Calculated properties

MS0 predicts that In5GaAlN7 in R3m (-1.5% uniaxial strain along [0001], other dimensions held) has an electron effective mass m* of 0.12 m0.
GAM predicts that Ga$_{2}$Sc$_{4}$N$_{3}$P$_{3}$ in P3m1 has an electron effective mass m* of 0.34 m0.
OFR2 gives KNCO in R3m an electron effective mass m* of 0.65 m0.
DFT (LDA) predicts that Ag$_{3}$GeF$_{7}$ in R3m has an electron effective mass m* of 0.44 m0.
PBEsol+D3(BJ) predicts that PbLaPSe in R3m has an electron effective mass m* of 0.57 m0.
OFR2 predicts that Hf2SnS4Se2 in P3m1 (at 1 GPa) has an electron effective mass m* of 0.48 m0.
TASK gives CH$_{4}$N$_{2}$Se in Pmc2$_{1}$ an electron effective mass m* of 2.58 m0.
DFT-PBEsol predicts that Ba$_{2}$BiTaO$_{6}$ in C2/m (biaxially strained by -1.5% in the (010) plane) (remark: doubtful) has an electron effective mass m* of 0.47 m0.